DFT results

1. monoclinic HfO2, Au atom occupying a Hf lattice site, spin magnetic moments of 1 and 0 μB in charge states +2 and +1, respectively: DD-r²SCAN + one-dimensional multiphonon theory with HSE06 coupling (remark: the host also self-traps holes; from an extrapolated curve; such values missed their lab check badly, and real capture can be far faster) hole-capture cross section of the +1 charge state at room temperature, direct multiphonon process 1.8e-18 cm²
2. bare W(110) surface, reaction AlCl3 → AlCl2* + Cl* at a full inhibitor layer of aniline (bound by aniline → C6H6N* + ½ H2; 2.0 per nm²), less one molecule per cell,, 1.48 nm² periodic slab, gas held at 10 Pa: transition-state theory on optB88-vdW//r²SCAN+rVV10 (remark: not checked against measurements; with estimated vibrations) log10(k/s⁻¹) from the adsorbed state at 250 °C 12.5
3. the gas-phase reaction GaH2I → GaHI + H: PBE0-D3(BJ) interatomic distance from gallium to the hydrogen atom of the leaving ligand in the reactant 1.543 Å, sum of Wiberg-Mayer bond orders to the leaving ligand 0.92, relaxed force constant (1/compliance constant) of the scissile bond 238 N/m, Σq_Bader over the atoms of the leaving ligand, reactant state -0.35 e, vertical electronic dissociation energy (unrelaxed fragments) 324 kJ mol⁻¹
4. clean TiN(100), O atom (bonded to C, and to Ti of the surface; O-C 1.23 Å, O-surface Ti 2.11 Å) of intact adsorbed Mo(CO)6, adsorbed at an areal density of 0.86/nm²: r²SCAN ΔSCF on r²SCAN+rVV10 geometries (remark: its lab check passed, but had no case like this) O 1s binding energy (referenced to the Fermi level, calibrated to one measured line) 531.80 eV
5. AlCl⁻ + NCO channel of dissociative attachment to AlCl(NCO) in the gas phase: r²SCAN-D4//ωB97X-D3(BJ) (remark: not checked against measurements) minimum energy thermochemically required for the reaction at 0 K 3.07 eV
6. gas-phase reaction GaEt3(AsH3) → GaEt3 + AsH3: r²SCAN-D4//PBE0-D3(BJ) (remark: this method missed its lab check) DH_298 (bond dissociation enthalpy) 27.0 kJ mol⁻¹
7. Ga:Hf0.5Zr0.5O2 in the antipolar Pbca phase, 6.25 cation% Ga, with compensating V_O on 1.56% of O sites, cell and ions relaxed to zero stress, single Hf15Zr15Ga2O63 SQS cell: r²SCAN+rVV10 effective CN of Ga 5.0, mean bond length at Ga sites 1.983 Å, effective CN of Hf 6.8, mean bond length at Hf sites 2.132 Å, effective CN of Zr 6.7, mean bond length at Zr sites 2.141 Å
8. (111) interface with fcc Rh below and fcc Ir above, ordered bottom → top, strained ≤0.6%, close-packed directions in parallel: DFT-r2SCAN (remark: an idealized interface) bottom Rh net Bader charge per unit interface area 0.5 e/nm², net Bader charge per unit area of the upper Ir -0.5 e/nm²
9. vapor-phase abstraction reaction of TiCl4 with hydrogen atoms producing TiCl3 and HCl: transition-state theory with Eckart tunneling on CCSD(T)//ωB97X-D3(BJ) (remark: not checked against measurements; its basis overbinds saddles with such heavy atoms, so the barrier is probably too low) log₁₀ of the rate coefficient in cm³ molecule⁻¹ s⁻¹ at 100 °C in the high-pressure limit -14.0, log₁₀ of the rate coefficient in cm³ molecule⁻¹ s⁻¹ at 200 °C in the high-pressure limit -13.2, log₁₀ of the rate coefficient in cm³ molecule⁻¹ s⁻¹ at 300 °C in the high-pressure limit -12.5, log₁₀ of the rate coefficient in cm³ molecule⁻¹ s⁻¹ at 400 °C in the high-pressure limit -12.1
10. Pt(CH3)2(cod) adsorbed on Si-terminated PtSi(011) (axes b < a < c), cod: 1,5-cyclooctadiene: detailed balance with unit sticking on r²SCAN+rVV10//rev-vdW-DF2 (remark: the same calculation in rev-vdW-DF2 missed its lab check on binding energies) log10 of the rate constant for desorption in s⁻¹ at 200 °C -7.5, log10 of the rate constant for desorption in s⁻¹ at 300 °C -3.0, log10 of the rate constant for desorption in s⁻¹ at 400 °C 0.2
11. NH2NH adsorbed on Rh(111) precovered with 7.9 NH per nm², 1.01 nm² cell: optB88-vdW//rev-vdW-DF2 (remark: the same calculation in rev-vdW-DF2 missed its lab check on clean surfaces) formation energy referenced to gas-phase NH3 and H2 2.17 eV, shift in adsorption energy vs. the clean surface (positive if weaker) 1.69 eV
12. monoclinic Hf0.5Zr0.5O2 of space group P21/c doped with La (12.5% of cation sites) and Si (6.25% of cation sites), compensated by vacancies on 3.12% of O sites, cell and ions relaxed to zero stress, single Hf13Zr13La4Si2O62 SQS cell: HSE06 on r²SCAN+rVV10 geometries (remark: not checked against measurements) offset of the highest occupied level from that of the polar Pca2_1 phase, aligned at the anions -0.12 eV, ΔE_CBM vs polar Pca21 phase (anion alignment) -0.03 eV